First-principles data

Compound & System & Functional & Remark & Result \\
\hline
initially bare amorphous HfO2, then modified (added HBr: 5.0 per nm²) & recoil ejection of H2O from the surface, kick along the outward normal to the group H2O as a whole, which has 1 O-Hf bond to the surface and whose O lies 3.60 Å below the highest atom, 1.19 nm² cell at 0 K & r2SCAN molecular dynamics & not checked against measurements; may be off, as the trajectory didn't conserve energy well; a learned potential made the glass & estimated outward translational kinetic energy of emitted H$_{2}$O far from the surface, given a recoil of 4.162 eV 0.07 eV \\
amorphous InGaZnO$_{4}$ loaded with 6.0 nm⁻² HCl, starting from the bare surface & recoil ejection of H2O from the surface, 1.16 nm² cell, 0 K, initial velocity along the outward normal given to the whole H$_{2}$O unit, which is anchored by 1 O-Ga bond and whose O sits 1.87 Å below the top atom & r2SCAN molecular dynamics & not checked against measurements; may be off, as the trajectory didn't conserve energy well; a learned potential made the glass & estimated outward translational kinetic energy of emitted H$_{2}$O far from the surface, given a recoil of 2.936 eV 0.14 eV \\